Calculated properties

## GeH2(SiH3)-SiH3 + CH3C(O)OOH reaction in water (Ge-Si bond oxidation, cluster model of SiGe), one-step oxidation, [etchant] = 1 M, 3 extra explicit H2O
LC-ωPBE-D3(BJ)/SMD//B3LYP-D4 results
remark: this method missed its lab check
Gibbs energy of the reactant complex relative to the separated reactants (25 °C): 21.1 kJ/mol
Gibbs energy of the transition state relative to the separated reactants (Ge-O forms, Si-O forms, Ge-Si breaks, O-O breaks and 2 H transfers, 25 °C): 129.2 kJ/mol
Gibbs energy of the product complex relative to the separated reactants (25 °C): -395.4 kJ/mol

## the aqueous cleavage of the Hf-O bond of Hf(OH)3-OTi(OH)3 (a cluster model of doped or mixed HfO2) by acid hydrolysis with H3O⁺, 3 further explicit waters, etchant at 1 mol/L, hydrolysis
ωB97M-V/SMD//B3LYP-D4 results
remark: this method missed its lab check; includes the metal's uptake of water; the metal may hold too few waters; forms with a further bridge, which can be much lower, were left out
Gibbs energy of the reactant complex relative to the separated reactants (25 °C): -73.6 kJ/mol
Gibbs energy of the transition state relative to the separated reactants (Hf-O breaks, 25 °C): 2.1 kJ/mol
Gibbs energy of the product complex relative to the separated reactants (25 °C): -50.2 kJ/mol

## the aqueous cleavage of the Si-O bond of Si(C3H7)(OH)2-OSiH3 (a cluster model of a low-k film or a silane's monolayer) by HF with H3O⁺, 3 further explicit waters, etchant at 1 mol/L, its parts already together, associative path
ωB97M-V/SMD//B3LYP-D4 results
remark: this method missed its lab check
Gibbs energy of the reactant complex relative to the separated reactants (25 °C): 20.3 kJ/mol
Gibbs energy of the first transition state relative to the separated reactants (Si-F forms and 3 H transfers, 25 °C): 67.7 kJ/mol
Gibbs energy of the first intermediate relative to the separated reactants (adduct, 25 °C): 26.1 kJ/mol
Gibbs energy of the second transition state relative to the separated reactants (2 H transfers, 25 °C): 52.5 kJ/mol
Gibbs energy of the second intermediate relative to the separated reactants (adduct, 25 °C): 49.0 kJ/mol
Gibbs energy of the product complex relative to the separated reactants (25 °C): 4.3 kJ/mol

## splitting of the silicon–hydrogen bond of Si(GeH3)2(OH)–H (a cluster mimicking SiGe) by HF dissolved in water, 3 additional explicit water molecules, 1 M etchant, associative mechanism
LC-ωPBE-D3(BJ)/SMD//B3LYP-D4 results
remark: this method missed its lab check
Gibbs energy of the reactant complex relative to the separated reactants (25 °C): 14.0 kJ/mol
Gibbs energy of the first transition state relative to the separated reactants (Si-F forms and 2 H transfers, 25 °C): 55.9 kJ/mol
Gibbs energy of the intermediate relative to the separated reactants (adduct, 25 °C): 60.2 kJ/mol
Gibbs energy of the second transition state relative to the separated reactants (Si-H breaks and H transfer, 25 °C): 72.2 kJ/mol
Gibbs energy of the product complex relative to the separated reactants (25 °C): -65.6 kJ/mol

## aqueous cleavage of the B-N bond of B(OH)2-NHB(NH2)2 (a cluster model of boron nitride) by H3PO4, 3 additional explicit water molecules, 1 M etchant, associative mechanism
LC-ωPBE-D3(BJ)/SMD//B3LYP-D4 results
remark: this method missed its lab check
Gibbs energy of the reactant complex relative to the separated reactants (25 °C): 4.2 kJ/mol
Gibbs energy of the first transition state relative to the separated reactants (B-O forms, 25 °C): 39.9 kJ/mol
Gibbs energy of the first intermediate relative to the separated reactants (adduct, 25 °C): 20.3 kJ/mol
Gibbs energy of the second transition state relative to the separated reactants (H transfer, 25 °C): 24.5 kJ/mol
Gibbs energy of the second intermediate relative to the separated reactants (adduct, 25 °C): -5.0 kJ/mol
Gibbs energy of the third transition state relative to the separated reactants (B-N breaks, 25 °C): 20.5 kJ/mol

## Ga–As bond cleavage in Ga(OH)2(H2O)-AsH2 (a cluster model of GaAs) by HBr in aqueous solution, 3 additional explicit water molecules, 1 M preassociated etchant, incoming ligand binds to the metal first
ωB97M-V/C-PCM//B3LYP-D4 results
remark: this method missed its lab check; includes the metal's uptake of water; the metal may hold too few waters
Gibbs energy of the reactant complex relative to the separated reactants (25 °C): -34.4 kJ/mol
Gibbs energy of the first transition state relative to the separated reactants (Ga-Br forms, 25 °C): -29.1 kJ/mol
Gibbs energy of the first intermediate relative to the separated reactants (with the bond whole and a new group other than water on the metal, 25 °C): -57.3 kJ/mol
Gibbs energy of the second transition state relative to the separated reactants (H transfer, 25 °C): 33.4 kJ/mol
Gibbs energy of the second intermediate relative to the separated reactants (with the bond whole and a new group other than water on the metal, 25 °C): 14.9 kJ/mol
Gibbs energy of the product complex relative to the separated reactants (25 °C): -35.0 kJ/mol

## the aqueous cleavage of the Si-O bond of Si(OH)3-OSi(OH)F2 (a cluster model of SiO2) by acid hydrolysis with H3O⁺, 3 further explicit waters, etchant at 1 mol/L, associative path
PBE0-D3(BJ)/SMD//B3LYP-D4 results
remark: this method missed its lab check; probably too high, as the hydronium must stay beside the bond
Gibbs energy of the reactant complex relative to the separated reactants (25 °C): 17.0 kJ/mol
Gibbs energy of the first intermediate relative to the separated reactants (adduct, 25 °C): 66.0 kJ/mol
Gibbs energy of the second intermediate relative to the separated reactants (adduct, 25 °C): 87.6 kJ/mol
Gibbs energy of the product complex relative to the separated reactants (25 °C): 35.9 kJ/mol

## OH⁻-induced splitting of the Si–N bond of the water-solvated silicon nitride cluster Si(NH2)F2-N(SiH3)2, 3 additional explicit water molecules, 1 M etchant, associative mechanism
LC-ωPBE-D3(BJ)/SMD//B3LYP-D4 results
remark: this method missed its lab check
Gibbs energy of the reactant complex relative to the separated reactants (25 °C): 33.1 kJ/mol
Gibbs energy of the first transition state relative to the separated reactants (Si-O forms and H transfer, 25 °C): 50.8 kJ/mol
Gibbs energy of the first intermediate relative to the separated reactants (adduct, 25 °C): -44.9 kJ/mol
Gibbs energy of the second transition state relative to the separated reactants (2 H transfers, 25 °C): -11.6 kJ/mol
Gibbs energy of the second intermediate relative to the separated reactants (adduct, 25 °C): -11.9 kJ/mol
Gibbs energy of the third transition state relative to the separated reactants (Si-O forms and H transfer, 25 °C): 14.6 kJ/mol

## aqueous cleavage of the Si-O bond of Si(CH=CH2)(OH)2-OSiH3 (a cluster model of a low-k film or a silane's monolayer) by HF2⁻, 3 additional explicit water molecules, 1 M etchant, associative mechanism
ωB97M-V/SMD//B3LYP-D4 results
remark: this method missed its lab check
Gibbs energy of the reactant complex relative to the separated reactants (25 °C): 14.2 kJ/mol
Gibbs energy of the first transition state relative to the separated reactants (Si-F forms, 25 °C): 49.5 kJ/mol
Gibbs energy of the intermediate relative to the separated reactants (adduct, 25 °C): 36.8 kJ/mol
Gibbs energy of the second transition state relative to the separated reactants (Si-O breaks and H transfer, 25 °C): 46.2 kJ/mol
Gibbs energy of the product complex relative to the separated reactants (25 °C): 11.8 kJ/mol

## Si–O bond cleavage in Si(OH)3-OSi(OH)F2 (a cluster model of SiO2) by HF together with H3O⁺ in aqueous solution, 1 M pre-complexed etchant, +3 explicit H2O, associative route
LC-ωPBE-D3(BJ)/SMD//B3LYP-D4 results
remark: this method missed its lab check
Gibbs energy of the reactant complex relative to the separated reactants (25 °C): 26.2 kJ/mol
Gibbs energy of the first transition state relative to the separated reactants (Si-F forms and 2 H transfers, 25 °C): 62.3 kJ/mol
Gibbs energy of the first intermediate relative to the separated reactants (adduct, 25 °C): 16.8 kJ/mol
Gibbs energy of the second intermediate relative to the separated reactants (adduct, 25 °C): 29.7 kJ/mol
Gibbs energy of the third transition state relative to the separated reactants (Si-O breaks and H transfer, 25 °C): 40.1 kJ/mol
Gibbs energy of the product complex relative to the separated reactants (25 °C): 11.6 kJ/mol

## the aqueous cleavage of the Si-O bond of Si(OH)3-OSn(OH)3 (a cluster model of a silicate of Sn) by acid hydrolysis with H3O⁺, 3 further explicit waters, etchant at 1 mol/L, associative path
r²SCAN-D4/SMD//B3LYP-D4 results
remark: this method missed its lab check; includes the metal's uptake of water; the metal may hold too few waters; forms with a further bridge, which can be much lower, were left out
Gibbs energy of the reactant complex relative to the separated reactants (25 °C): -48.3 kJ/mol
Gibbs energy of the first transition state relative to the separated reactants (Si-O forms, 25 °C): 11.4 kJ/mol
Gibbs energy of the first intermediate relative to the separated reactants (adduct, 25 °C): 9.5 kJ/mol
Gibbs energy of the second transition state relative to the separated reactants (H transfer, 25 °C): 7.5 kJ/mol
Gibbs energy of the second intermediate relative to the separated reactants (adduct, 25 °C): -2.2 kJ/mol
Gibbs energy of the third transition state relative to the separated reactants (Si-O breaks, 25 °C): 4.7 kJ/mol

## aqueous cleavage of the Si-H bond of SiH(SiH3)2-H (a cluster model of silicon) by acid hydrolysis with H3O⁺, adduct-free direct pathway, 1 M etchant, 3 added explicit waters
ωB97M-V/C-PCM//B3LYP-D4 results
remark: this method missed its lab check; probably too high, as the hydronium must stay beside the bond
Gibbs energy of the reactant complex relative to the separated reactants (25 °C): 40.4 kJ/mol
Gibbs energy of the transition state relative to the separated reactants (Si-O forms, Si-H breaks and 2 H transfers, 25 °C): 138.7 kJ/mol
Gibbs energy of the product complex relative to the separated reactants (25 °C): 1.5 kJ/mol